Simulation summary

thallium nickel plutonium fluoride (TlNiPuF<sub>6</sub>) in P-31c; r²SCAN+U; convex hull distance ΔE<sub>hull</sub>: 141 meV atom⁻¹; volumetric mass density: 6.14 g cm⁻³